{"formula": "amorphous InGaZnO₄ generated with a cooling rate of 270 K/ps", "case": "In atom (bonded to 5 O at 2.05 to 2.20 Å), undefected host, quenched structure no. 1", "xc": "r2SCAN", "remark": "such values missed their lab check, which had only other elements; a learned potential made the glass; the sign means little, as η is near 1", "¹¹⁵In quadrupolar coupling constant C_Q [MHz]": 182, "electric field gradient asymmetry parameter": 0.93}
{"formula": "amorphous mixed oxide of indium, gallium and zinc in the atomic proportions 4:2:3", "case": "In atom (bonded to 6 O; 2.69 Å from the defect) at an O vacancy holding two H (charge +2; as one H on metal and a hydroxyl; the missing O was bonded to 3 In; nearest metals In at 2.1 Å, In at 2.5 Å, Zn at 2.8 Å, In at 2.9 Å and Zn at 3.4 Å)", "xc": "HSE06 on r2SCAN geometries", "remark": "such values missed their lab check, which had only other elements; a learned potential made the glass", "¹¹⁵In quadrupolar coupling constant C_Q [MHz]": 228}
{"formula": "amorphous InZnO_x (In/Zn = 1/1)", "case": "In atom (bonded to 6 O at 2.16 to 2.25 Å), undefected host, quenched structure no. 3", "xc": "r2SCAN with semicore states", "remark": "such values missed their lab check, which had only other elements; a learned potential made the glass", "¹¹⁵In quadrupolar coupling constant C_Q [MHz]": 125}
{"formula": "amorphous mixed oxide of indium, gallium and zinc in the atomic proportions 5:1:3", "case": "In atom (bonded to 5 O at 2.02 to 2.21 Å), undefected host, quenched structure no. 2", "xc": "r2SCAN with semicore states", "remark": "such values missed their lab check, which had only other elements; a learned potential made the glass; the sign means little, as η is near 1", "¹¹⁵In quadrupolar coupling constant C_Q [MHz]": 207}
{"formula": "amorphous In-Ga-Zn oxide (In:Ga:Zn = 2:1:2)", "case": "In atom (bonded to 5 O; 2.81 Å from the defect) at an O vacancy holding two H (charge 0; as two H on metals; the missing O was bonded to 1 In, 1 Ga and 2 Zn; nearest metals Zn at 2.0 Å, Zn at 2.0 Å, Ga at 2.5 Å, In at 2.8 Å and Zn at 3.1 Å)", "xc": "r2SCAN", "remark": "such values missed their lab check, which had only other elements; a learned potential made the glass; includes a lasting rearrangement of the glass; the sign means little, as η is near 1", "¹¹⁵In quadrupolar coupling constant C_Q [MHz]": 197, "electric field gradient asymmetry parameter": 0.95}
{"formula": "amorphous mixed oxide of indium, gallium and zinc in the atomic proportions 1:1:2", "case": "In atom (bonded to 6 O; 3.68 Å from the defect) at an O vacancy holding one H (charge -1; as H on metal; the missing O was bonded to 1 In, 1 Ga and 2 Zn; nearest metals Zn at 2.1 Å, In at 2.3 Å, Zn at 2.3 Å, Ga at 2.5 Å and Ga at 3.4 Å)", "xc": "r2SCAN", "remark": "such values missed their lab check, which had only other elements; a learned potential made the glass; metals trap two of the electrons, and in HSE06 such forms are almost never as stable as charge +1; includes a lasting rearrangement of the glass", "¹¹⁵In quadrupolar coupling constant C_Q [MHz]": 183, "electric field gradient asymmetry parameter": 0.63}
{"formula": "amorphous mixed oxide of indium, gallium and zinc in the atomic proportions 3:1:2", "case": "In atom (bonded to 5 O; 3.37 Å from the defect) at interstitial H (charge -1; as H on metal; nearest metals Zn at 1.7 Å, Ga at 1.8 Å, In at 2.6 Å, Ga at 3.2 Å and Zn at 3.2 Å)", "xc": "HSE06 on r2SCAN geometries", "remark": "such values missed their lab check, which had only other elements; a learned potential made the glass; usually not the lowest form at this charge", "¹¹⁵In quadrupolar coupling constant C_Q [MHz]": 145}
{"formula": "amorphous In-Ga-Zn oxide (In:Ga:Zn = 10:1:1)", "case": "In atom (bonded to 6 O at 2.12 to 2.40 Å), defect-free, quenched sample 4", "xc": "HSE06 on r2SCAN geometries", "remark": "such values missed their lab check, which had only other elements; a learned potential made the glass", "¹¹⁵In quadrupolar coupling constant C_Q [MHz]": -198}
{"formula": "amorphous mixed oxide of indium, gallium and zinc in the atomic proportions 2:1:1", "case": "In atom (bonded to 6 O; 2.92 Å from the defect) at interstitial H (charge -1; as a hydroxyl; nearest metals In at 2.5 Å, In at 2.7 Å, Zn at 2.8 Å, Zn at 2.8 Å and In at 2.9 Å)", "xc": "r2SCAN", "remark": "such values missed their lab check, which had only other elements; a learned potential made the glass; the structure isn't a minimum in HSE06; metals trap two of the electrons, and in HSE06 such forms are almost never as stable as charge +1; includes a lasting rearrangement of the glass; the sign means little, as η is near 1", "¹¹⁵In quadrupolar coupling constant C_Q [MHz]": 91, "electric field gradient asymmetry parameter": 0.93}
{"formula": "amorphous mixed oxide of indium, gallium and zinc in the atomic proportions 3:1:1", "case": "In atom (bonded to 6 O; 2.58 Å from the defect) at interstitial H (charge +1; as a hydroxyl; nearest metals In at 2.4 Å, In at 2.5 Å, In at 2.6 Å, Ga at 3.1 Å and In at 3.1 Å)", "xc": "HSE06 on r2SCAN geometries", "remark": "such values missed their lab check, which had only other elements; a learned potential made the glass", "¹¹⁵In quadrupolar coupling constant C_Q [MHz]": -306}
{"formula": "amorphous In-Ga-Zn oxide (In:Ga:Zn = 1:3:6)", "case": "In atom (bonded to 5 O at 2.04 to 2.25 Å), defect-free, quenched sample 4", "xc": "HSE06 on r2SCAN geometries", "remark": "such values missed their lab check, which had only other elements; a learned potential made the glass", "¹¹⁵In quadrupolar coupling constant C_Q [MHz]": 257}
{"formula": "amorphous InGaO_x (In/Ga = 3/1)", "case": "In atom (bonded to 5 O at 2.08 to 2.24 Å), undefected host, quenched structure no. 3", "xc": "r2SCAN", "remark": "such values missed their lab check, which had only other elements; a learned potential made the glass", "¹¹⁵In quadrupolar coupling constant C_Q [MHz]": -195, "electric field gradient asymmetry parameter": 0.57}